Simulation summary

[DFT (PBE)] HfTi₃N₄ (C2/m, no. 12), (100)-plane biaxial strain: -2%: theoretical energy gap = 0.0 eV
[DFT (PBEsol)] BiFeO₃ (R3c, no. 161), (0001)-plane biaxial strain: -1% (remark: not the ground state): strain component in the direction normal to (0001) = 1.007 %
[EAM (force field)] Ti₃Mo₂Cu₅ (P3m1, no. 156): volume = 15 A^3/atom
[hybrid DFT (HSE06)] Sn2Ge2SeS2Te (P1) (remark: doubtful: it includes the strain energy of another functional's geometry): total energy with respect to the Pm configuration with 67% unlike-atom pairs = 3.133 meV atom⁻¹
[DFT (r2SCAN)] LiBaTiH6 (F-43m): total magnetic moment per atom = 0.1 μ_B/atom
[DFT (r2SCAN)] Y2O3 (P-421c), +1.6% biaxial strain in the (110) plane: elastic strain energy = 3.169 meV atom⁻¹, half-trace of the in-plane stress tensor (compression negative) = 1.979 GPa
[DFT (PBE)] YMn2Ge2C (P4/mmm), +1.5% shear strain between [100] and [001]: total magnetic moment per atom = 0.2 μ_B/atom
[DFT (LDA)] Na₆CSe (P6̄m2, no. 187): volume = 21 A^3/atom
[PBE+D4] BiS₃ (R3m, no. 160): density of electronic states g(E) within roughly 0.2 eV on either side of the Fermi level = 0.546 states/eV per atom, Fermi-surface average of vF = 3.962 10⁵ m/s
[DFT (PBEsol)] CoPd₂Pt (P2/m, no. 10): density of electronic states g(E) within roughly 0.2 eV on either side of the Fermi level = 1.354 states/eV per atom, Fermi-surface average of vF = 2.762 10⁵ m/s, spin polarization around the Fermi energy = -56.93 %, maximum spin magnetic moment on a single atom = 2.018 μB, intraband plasma frequency ωp (isotropic average) = 6.051 eV, ⟨ρλ⟩ (orientational average) = 6.131 10⁻¹⁶ Ω m²
[MEAM (force field)] Ti (Fm-3m): ΘD (elastic) = 390.4 K [observed: Ti (P63/mmc): Debye temperature = 420 K (low-temperature value)]
[PET-OMAD-S (machine-learned potential)] WO₃ (Pm3̄m, no. 221), -1.5% axial strain along [110] at fixed cross-section: elastic strain energy = 3.895 meV atom⁻¹, applied uniaxial stress (σ > 0 for tension) = -6.082 GPa
[MACE-MPA-0 (machine-learned potential)] B2 CoFe (Pm3̄m, no. 221), P = 3 GPa (remark: without LO-TO splitting): highest optical phonon frequency at Γ = 227 cm⁻¹
[DFT (LDA)] PdNiGeSi (Pmc2₁, no. 26), +2.4% [100] uniaxial strain: unit-cell edge length a = 3.498 Å, b = 5.840 Å, lattice parameter c = 5.341 Å, volumetric mass density = 8.091 g/cm3, mean NN distance = 2.336 Å, minimum first-shell distance around Si = 2.322 Å
[DFT (LDA)] MgAl2S2Se2 (R-3m), -2.4% biaxial strain in the (0001) plane: mh* (harmonic average over directions) = 0.828 m_e, elastic strain energy = 10.65 meV atom⁻¹, half-trace of the in-plane stress tensor (compression negative) = -3.378 GPa
[DFT (r2SCAN)] Ag₂Nb₃S₆Te (Amm2, no. 38), +3% biaxial strain in (001), no Poisson relaxation: mean NN distance = 2.536 Å, minimum first-shell distance around Ag = 2.691 Å, longest center-to-vertex distance in the Ag coordination polyhedron = 2.691 Å
[PET-OMat-S (machine-learned potential)] TaCrN₂ (P6̄, no. 174): volume = 10 A^3/atom
[DFT (PBE)] BiRuO3 (R3c), +1% biaxial strain in the (0001) plane: density of electronic states g(E) within roughly 0.2 eV on either side of the Fermi level = 0.692 states/eV per atom, elastic strain energy = 2.291 meV atom⁻¹, half-trace of the in-plane stress tensor (compression negative) = 3.159 GPa
[DFT (PBEsol)] 2H-WTe2 (P63/mmc): theoretical lowest direct bandgap = 0.972 eV
[revPBE] Hf₃Bi₂S₃ (P6̄2m, no. 189): density of electronic states g(E) within roughly 0.2 eV on either side of the Fermi level = 0.238 states/eV per atom
[DFT (LDA)] KBiTe₂ (R3̄m, no. 166): electron band mass = 0.13 m_e
[DFT (LDA)] RuNiSi₄ (C2/m, no. 12): theoretical energy gap = 0.0 eV
[SCAN] Ni₂InSn (Fm3̄m, no. 225), (001)-plane biaxial strain: +2%: density of electronic states g(E) within roughly 0.2 eV on either side of the Fermi level = 0.326 states/eV per atom, Fermi-surface average of vF = 7.981 10⁵ m/s
[MACE-MPA-0 (machine-learned potential)] Hf₅C₄N (R3̄m, no. 166), (0001)-plane biaxial strain: +3.6%: volume = 13 A^3/atom